Simulation summary

rev-vdW-DF2//r²SCAN+rVV10 gives Hf(OEt)4 adsorbed on amorphous SiO2 with 2.1 OSiMe3 and 2.1 OH per nm² (coverage 0.69 per nm², intact) (remark: not checked against measurements; one small patch, and a learned potential made the glass; counts from the monomer, though the vapour can be largely dimers; the surface is metastable, as it has a lower form) an electronic adsorption energy ΔE_ads, exothermic negative of -1.05 eV.